Simulation summary

Formula, Space group, System, Functional, Remark, Charge-state transition level (4+/2+) referenced to the VBM [eV], Pressure coefficient of the (+4/+2) transition level relative to the valence band maximum [meV/GPa], Rate of change with pressure of EC − ET for the (+4/+2) level [meV/GPa]
monoclinic zirconium dioxide, P21/c, "complex of a C dopant on an O site and a Mg dopant on a Zr site, lowest-energy structure taken separately for each charge", HSE06, its two charges lie on unlike sites or axes; not checked against measurements, 2.64, -35, 31